Calculations on a neutral Nb-on-Ti antisite (site 2 of 2) in Ti6NbMoC4 (R3m) (24-atom cell, from the pure elements) with optPBE-vdW (remark: doubtful: it includes the strain energy of another functional's geometry) yield an E$_f$ of 0.37 eV.

With mBEEF, we obtain for the $\mathrm{V_{Cu}}^{0}$ defect in CuIr$_3$ (P4/mmm) (supercell size: 32 atoms, chemical potential limit: Cu-rich) (remark: doubtful: it includes the strain energy of another functional's geometry) an E$_f$ of 2.02 eV.

With r2SCAN, we obtain for the $\mathrm{Ag_{Mg}}^{0}$ defect (site 2 of 2) in AgIn$_{12}$Mg$_3$ (P4/mmm) (32-atom cell, μ$_i$ = μ$_i$(pure element)) an E$_f$ of 0.47 eV.

With r2SCAN, we obtain for the $\mathrm{H_{i}}^{0}$ defect in ordered PbS$_{0.75}$Te$_{0.25}$ (Cm) (32-atom cell, μ$_i$ = μ$_i$(pure element)) (remark: doubtful: it includes the strain energy of another functional's geometry) an E$_f$ of 1.10 eV.

Calculations on the $\mathrm{Hf_{Te}}^{0}$ defect in a sheet of AsHf$_2$SiTe$_2$ (54-atom cell, μ$_i$ = μ$_i$(pure element)) with PET-MAD-S 1.6 (machine-learned potential) yield an E$_f$ of 5.00 eV.

Calculations on the $\mathrm{Si_{Ge}}^{0}$ defect (site 3 of 3) in ordered CoGe$_{0.625}$Si$_{0.375}$ (R3) (32-atom cell, μ$_i$ = μ$_i$(pure element)) with r²SCAN+rVV10 yield an E$_f$ of -0.86 eV.

With rVV10, we obtain for a neutral Ta vacancy (site 2 of 2) in ZrTa2Pt2Se10 (P3m1) (45-atom cell, from the pure elements) an E$_f$ of 2.28 eV.

Calculations on the $\mathrm{V_{I}}^{0}$ defect (next to 1 Cs, 3 In and 2 K) in CsI$_4$In$_2$K (P2/m) (32-atom cell, μ$_i$ = μ$_i$(pure element)) with HSE06 yield an E$_f$ of 2.93 eV.